Simulation summary

formula & symmetry & case & theory & result \\
\hline
Zr2Ir2NiCuAl2 & P-4m2 & - & hybrid DFT (HSE06) & C33 209.4 GPa; C44 60.91 GPa; Voigt-Reuss-Hill Poisson ratio ν_VRH 0.409 \\
Mn3Al4 & I4/mmm & neutral vacancy on the aluminum sublattice (V(Al)) (next to 8 Al and 6 Mn), 35-atom supercell, Al-rich conditions & PET-OMat-S (machine-learned potential) & formation energy 1.72 eV \\